Calculated properties

orthorhombic Co₃Pd₂RuSi₃ [Amm2]
functional: PET-OMat-S (machine-learned potential)
mean atomic volume: 13 Å³/atom

monoclinic Pd₃RuSi₈ [C2/m], at 4.5 GPa
functional: revTPSS
mean atomic volume: 15 Å³/atom

orthorhombic VNbSe₅ [Pmn2₁]
functional: GGA-PBEsol
remark: doubtful: it includes the strain energy of another functional's geometry
E_form: -0.4 eV/atom

tetragonal MoZrC₂ [P4/mmm]
functional: GGA-PBE
density of electronic states g(E) within roughly 0.2 eV on either side of the Fermi level: 0.416 states/eV per atom
average band velocity magnitude at E_F: 6.367 10⁵ m/s

NiCuAl2 [R3m], on the lattice of NiAgAl2
functional: GGA-PBE
nearest-neighbor distance averaged over all atoms: 2.574 Å
average distance from the Cu site to its 12 nearest neighbors: 2.756 Å

Al4PAs2Sb [I-42m]
functional: GGA-PBEsol
remark: doubtful
ε(0): 12

rock-salt GeSe [Fm3̄m]
functional: r2SCAN meta-GGA
E_form: -0.1 eV/atom
expt.: GeSe (Pnma): formation enthalpy -50.3 kJ/mol (298.15 K, fluorine combustion calorimetry)

cubic OsZn₄N₄ [P4̄3m]
functional: PET-OMat-S (machine-learned potential)
E_form: 0.5 eV/atom